{"formula": "LaYInGa", "sg": "P4mm", "xc": "optPBE-vdW", "density of states within about 0.2 eV of the Fermi level [states/eV per atom]": 0.651, "mean Fermi velocity [10⁵ m/s]": 3.537}
{"formula": "Zr3Au3Cu2", "sg": "P-62m", "case": "(10-10) surface, 11.9 Å film", "xc": "HSE06 hybrid DFT", "density of states within about 0.2 eV of the Fermi level [states/eV per atom]": 0.698}